crystal & symmetry & functional & electron effective mass along c [m_0] & m$_e$*[010] [m_0] & conduction-band effective mass along a [m_0] \\
\hline
HgP$_2$ & No. 33 & DFT (r2SCAN) & 0.48 & 0.48 & 0.64 \\